formula & space group & theory & direction-averaged Drude plasma frequency [eV] & ρ × λ (directional average) [10⁻¹⁶ Ω m²] & VRH Poisson's ratio & longitudinal wave speed c$_L$ in a polycrystal [km/s] & speed of sound (shear waves, polycrystal) [km/s] & Debye temperature Θ$_D$ from the average sound velocity [K] \\
\hline
rock-salt ScAs & Fm-3m & r2SCAN & 2.579 & 53.12 & 0.227 & 5.982 & 3.553 & 427.9 \\